First-principles data

adlayer of CN on the Al-terminated (110) surface of D0₂₃-type ZrAl3, periodic surface cell of 1.47 square nanometres by rev-vdW-DF2 (remark: not checked against measurements; the surface itself rearranges; may be far too high, as forms that rebuild the surface were set aside) -> ΔEf per adsorbate at θ = 9.5 nm⁻² (ref. CH4(g), NH3(g), H2(g)) 2.17 eV
θ-CuAl2(101), Al/Cu-terminated, covered by an atomic N adlayer, periodic surface cell of 1.41 square nanometres by RPBE//rev-vdW-DF2 (remark: not checked against measurements; the surface itself rearranges; may be far too high, as forms that rebuild the surface were set aside) -> ΔEf per adsorbate at 10.7 nm^-2 vs. N2(g), mean -0.50 eV, ΔEf per adsorbate at 11.4 nm^-2 vs. N2(g), mean -0.46 eV, ΔEf per adsorbate at 12.1 nm^-2 vs. N2(g), mean -0.46 eV
CH2CHCH2 adlayer on Al-terminated Ni2Al3(10-11), periodic surface cell of 1.21 square nanometres by r²SCAN+rVV10//rev-vdW-DF2 (remark: not checked against measurements; a forced packing, past saturation) -> mean formation energy per adsorbate at 8.3 per nm², against CH4(g) and H2(g) 3.65 eV
N(CH3)2(ads) on RuAl(110), mixed Al–Ru termination, periodic surface cell of 1.01 square nanometres by rev-vdW-DF2 (remark: not checked against measurements) -> ΔEf per adsorbate at θ = 1.0 nm⁻² (ref. CH4(g), NH3(g), H2(g)) 1.25 eV, ΔEf per adsorbate at θ = 2.0 nm⁻² (ref. CH4(g), NH3(g), H2(g)) 1.27 eV, ΔEf per adsorbate at θ = 3.0 nm⁻² (ref. CH4(g), NH3(g), H2(g)) 1.29 eV, ΔEf per adsorbate at θ = 3.9 nm⁻² (ref. CH4(g), NH3(g), H2(g)) 1.30 eV, ΔEf per adsorbate at θ = 4.9 nm⁻² (ref. CH4(g), NH3(g), H2(g)) 1.42 eV, ΔEf per adsorbate at θ = 5.9 nm⁻² (ref. CH4(g), NH3(g), H2(g)) 1.77 eV
adlayer of hfac on Al/Cu-terminated η2-CuAl(001) (axes b < c < a), 1.48 nm² cell, hfac: hexafluoroacetylacetonate by RPBE//rev-vdW-DF2 (remark: not checked against measurements) -> mean energy of formation per adspecies at a surface density of 2.7 nm⁻², relative to H2O, CH4, HF and H2 gases 10.47 eV
adsorbed CH2CHCH2 on the (100) surface of iridium, periodic surface cell of 1.19 square nanometres by optB88-vdW//rev-vdW-DF2 (remark: at best metastable in rev-vdW-DF2; a forced packing, past saturation) -> mean formation energy per adsorbate at 5.9 per nm², against CH4(g) and H2(g) 2.29 eV